First-principles data

Task: estimate the MEAM (force field) result for the (10-10) surface plane of WNi₂ [P6/mmm] (7.0 Å slab).
Answer: surface energy 4.32 J m-2

Q: What does HSE06 give for the (100) surface plane of ScHfSn [P4/nmm] (12.5 Å slab) (remark: doubtful: it includes the strain energy of another functional's geometry)?
A: The surface energy is 1.68 J m-2.

Task: estimate the r2SCAN+SOC result for the (110) surface plane of ordered HgS₀.₅Te₀.₅ [I-42d] (4.4 Å slab) (remark: doubtful: it includes the strain energy of another functional's geometry).
Answer: surface energy 0.13 J m-2

Q: What does PBEsol give for the (100) surface plane of Y₄CS₃ [I4/mmm] (5.4 Å slab)?
A: The surface energy is 0.74 J m-2.

Task: estimate the HSE06 result for the (11-20) surface of RhSn [P63/mmc] (7.8 Å film) (remark: doubtful: it includes the strain energy of another functional's geometry).
Answer: surface energy 1.43 J m-2

Task: estimate the r²SCAN result for the (010) surface plane of RaSrCdSb₂ [Cmc2₁] (9.4 Å slab).
Answer: surface energy 0.54 J m-2

Task: estimate the LDA result for the (11-20) surface of Zr4AlC2Sb [P-6m2] (8.3 Å film) (remark: doubtful: it includes the strain energy of another functional's geometry).
Answer: surface energy 2.04 J m-2

Q: What does PBEsol give for the (001) surface plane of CrAsSe [P2₁3] (6.0 Å slab)?
A: The surface energy is 0.70 J m-2.

Q: What does EAM (force field) give for the (100) surface plane of AgCu₂Al₂ [P4/mbm] (10.7 Å slab)?
A: The surface energy is 1.21 J m-2.

Task: estimate the PET-OMat-S (machine-learned potential) result for the (001) surface plane of MnIr₄ [I4/m] (5.7 Å slab) (remark: not the ground state).
Answer: surface energy 2.88 J m-2

Task: estimate the r²SCAN result for the (100) surface plane of ordered In₀.₆Ga₀.₄Sb [I-4m2] (6.7 Å slab).
Answer: surface energy 0.50 J m-2

Q: What does LDA give for the (100) surface plane of Mg₂AgGaS₄ [I-42m] (11.4 Å slab) (remark: doubtful: it includes the strain energy of another functional's geometry)?
A: The surface energy is 1.04 J m-2.

Q: What does EAM (force field) give for the (100) surface of CoCu5Al [I4mm] (3.9 Å film)?
A: The surface energy is 1.78 J m-2.

Q: What does HSE06 give for the (110) surface plane of CsO [Cmce] (10.6 Å slab)?
A: The surface energy is 0.18 J m-2.

Task: estimate the HISS result for the (100) surface plane of Ca₄LaSe₅ [I4/mmm] (8.3 Å slab) (remark: doubtful: it includes the strain energy of another functional's geometry).
Answer: surface energy 0.88 J m-2

Q: What does PBEsol give for the (110) surface plane of Sc₅Ag₄Al [P4/mmm] (7.2 Å slab)?
A: The surface energy is 1.35 J m-2.

Q: What does HSE06 give for the (110) surface plane of half-Heusler ZrRuSb (6.6 Å slab) (remark: doubtful: it includes the strain energy of another functional's geometry)?
A: The surface energy is 1.49 J m-2.

Q: What does WC give for the (10-10) surface plane of NiCu [P6₃/mmc] (8.6 Å slab) (remark: doubtful: it includes the strain energy of another functional's geometry)?
A: The surface energy is 2.07 J m-2.

Q: What does PBEsol+D3(BJ) give for the (100) surface plane of CsAgSe₄ [P2₁2₁2₁] (8.6 Å slab) (remark: doubtful: it includes the strain energy of another functional's geometry)?
A: The surface energy is 0.61 J m-2.

Task: estimate the r²SCAN result for the (10-10) surface plane of Sc₃RhGa₃Si₂ [P-62m] (5.7 Å slab).
Answer: surface energy 1.44 J m-2

Task: estimate the PBEsol result for the (11-20) surface plane of CoCu [R-3m] (7.4 Å slab).
Answer: surface energy 2.42 J m-2

Task: estimate the r2SCAN+SOC result for the (010) surface plane of ordered Cs₀.₅K₀.₅C [Pnma] (14.6 Å slab) (remark: doubtful: it includes the strain energy of another functional's geometry).
Answer: surface energy 0.29 J m-2

Q: What does LDA give for the (100) surface plane of ordered In₀.₂Al₀.₈N [I-4] (14.2 Å slab) (remark: doubtful: it includes the strain energy of another functional's geometry)?
A: The surface energy is 3.70 J m-2.

Q: What does HSE06 give for the (110) surface of ZrCuGa [F-43m] (12.5 Å film) (remark: doubtful: it includes the strain energy of another functional's geometry)?
A: The surface energy is 2.08 J m-2.

Q: What does LDA give for the (11-20) surface of Ag6InAl [R-3] (7.6 Å film) (remark: doubtful: it includes the strain energy of another functional's geometry)?
A: The surface energy is 1.11 J m-2.

Task: estimate the BEEF-vdW result for the (001) surface plane of Y₆CoCu₅ [Immm] (21.6 Å slab) (remark: doubtful: it includes the strain energy of another functional's geometry).
Answer: surface energy 1.12 J m-2

Q: What does PBEsol give for the (010) surface plane of ZrCoGe [Pnma] (7.8 Å slab)?
A: The surface energy is 2.38 J m-2.

Task: estimate the LDA result for the (100) surface plane of U₂Co₂Al [P4/mbm] (3.5 Å slab) (remark: doubtful: it includes the strain energy of another functional's geometry).
Answer: surface energy 2.34 J m-2

Q: What does PBEsol give for the (100) surface of Ca2Pd2Ag [Immm] (8.9 Å film)?
A: The surface energy is 1.03 J m-2.

Q: What does HSE06 give for the (110) surface plane of Sr₃PbTe₄ [P4/mmm] (16.4 Å slab)?
A: The surface energy is 0.27 J m-2.

Q: What does PBEsol give for the (11-20) surface of GaBNP [P3m1] (7.9 Å film)?
A: The surface energy is 1.14 J m-2.

Q: What does HISS give for the (100) surface of YSc4AlN6 [C2/m] (14.2 Å film) (remark: doubtful: it includes the strain energy of another functional's geometry)?
A: The surface energy is 3.06 J m-2.